Q: What does r2SCAN+rVV10 with HSE06 band edges give for P6$_3$/m PrBr$_3$(10$\bar{1}$1) on Pm$\bar{3}$m BaSnO$_3$(100) (remark: 4f levels left out)?
A: The valence band offset E$_v$(film) − E$_v$(substrate) is 0.389 eV and the conduction band offset E$_c$(film) − E$_c$(substrate) is 2.11 eV.